Computed values

With PW91, we obtain for T2-MgAl2C2 (P-3m1) (at 4 GPa) a hole effective mass mh* harmonically averaged over directions of 0.622 m₀.